DFT results

formula, symmetry, functional, formation energy from the elements [eV atom⁻¹]
VMoIr6, P-6m2, MACE-MPA-0 (machine-learned potential), -0.40
AgKSe, "P4/nmm, no. 129", MACE-MPA-0+D3(BJ) (machine-learned potential), -0.71